Calculated properties

With r2SCAN meta-GGA, we obtain for Cd1 Ge1 O6 Te1 (P312, no. 149) an a-axis lattice constant of 5.054 angstrom, a cell parameter along the c axis of 4.883 angstrom, a density of 6.282 g/cm^3 and a nearest-neighbor distance averaged over all atoms of 1.953 angstrom. With r2SCAN+D3(BJ), we obtain for Hf5Se9Te (P3m1) an a-axis lattice constant of 3.763 angstrom, a cell parameter along the c axis of 31.33 angstrom, a density of 7.481 g/cm^3, a nearest-neighbor distance averaged over all atoms of 2.676 angstrom, a minimum first-shell coordination distance d_min of Hf of 2.640 angstrom and a maximum distance from Hf to its first-shell neighbors of 2.865 angstrom.